{"compound": "Ge4 S1 Se1 Te2", "space_group": "Pm, monoclinic", "system": "-1.6% biaxial strain parallel to (001)", "method": "optB88-vdW", "strain energy [meV per atom]": 3.930, "avg. in-plane stress (+ = tension) [GPa]": -1.467}
{"compound": "Hf1 Mo1 N2", "space_group": "P-3m1, trigonal", "system": "+2.25% [1-100] uniaxial strain, lateral dimensions fixed", "method": "PET-OMAD-S (machine-learned potential)", "strain energy [meV per atom]": 6.841, "tension-positive uniaxial stress [GPa]": 8.953}
{"compound": "Hg1 Te2 Zn1", "space_group": "R3m, rhombohedral", "system": "[1-100]–[0001] shear strain: +3%", "method": "MACE-MPA-0 (machine-learned potential)", "strain energy [meV per atom]": 1.371, "shear stress [GPa]": 0.440}
{"compound": "Al3 B4 N6 P1", "space_group": "Imm2, orthorhombic", "system": "+3% biaxial strain in (100), no Poisson relaxation", "method": "MACE-MPA-0 (machine-learned potential)", "strain energy [meV per atom]": 26.05, "avg. in-plane stress (+ = tension) [GPa]": 15.33}
{"compound": "O6 Th1 Ti2", "space_group": "C2/c, monoclinic", "system": "+1% uniaxial strain parallel to [010]", "method": "DFT (r2SCAN)", "strain energy [meV per atom]": 0.672, "tension-positive uniaxial stress [GPa]": 1.776}
{"compound": "TlSe-type InGaSe2", "system": "-3% biaxial strain parallel to (100)", "method": "rVV10", "strain energy [meV per atom]": 10.54, "avg. in-plane stress (+ = tension) [GPa]": -2.144}
{"compound": "cubic CsPbBr3", "space_group": "Pm-3m, cubic", "system": "[110]–[001] shear strain: +1.5%", "method": "CHGNet 0.3.0+D3(BJ) (machine-learned potential)", "strain energy [meV per atom]": 0.024, "shear stress [GPa]": 0.014}
{"compound": "In5Ga3Te8", "space_group": "C2", "system": "+1.5% shear strain between [100] and [010]", "method": "DFT (r2SCAN)", "strain energy [meV per atom]": 0.342, "shear stress [GPa]": 0.229}
{"compound": "Ag5 Cu1 Sn2", "space_group": "Pm, monoclinic", "system": "[001]–[010] shear strain: +1.12%", "method": "PET-OMat-S (machine-learned potential)", "strain energy [meV per atom]": 0.120, "shear stress [GPa]": 0.193}
{"compound": "As1 In4 P1 Sb2", "space_group": "P3m1, trigonal", "system": "-2.25% biaxial strain in (0001), no Poisson relaxation", "method": "RPBE", "strain energy [meV per atom]": 10.67, "avg. in-plane stress (+ = tension) [GPa]": -2.379}
{"compound": "N2 Nb1 Ta1", "space_group": "C2, monoclinic", "system": "-1.2% uniaxial strain parallel to [100]", "method": "PET-OMat-S (machine-learned potential)", "strain energy [meV per atom]": 2.598, "tension-positive uniaxial stress [GPa]": -6.332}
{"compound": "Pt1 Se2", "system": "atomically thin sheet, isotropic in-plane strain of +3%", "method": "GFN1-xTB (tight binding)", "strain energy [meV per atom]": 15.52, "mean in-plane 2D stress (positive = tensile) [N/m]": 1.984}